{"compound": "B3 zinc monoxide", "system": "at p = 9 GPa", "measured": "ZnO (hexagonal, P63mc) at ambient pressure: electron mass = 0.27 m_e (300 K)", "method": "PBE", "average electron effective mass [mₑ]": 0.14}
{"compound": "3C-SiC", "space_group": "F-43m", "system": "+1% uniaxial strain along [110]", "measured": "unstrained SiC (zincblende, F-43m): electron mass = 0.31 m_e", "method": "PBE", "average electron effective mass [mₑ]": 0.30}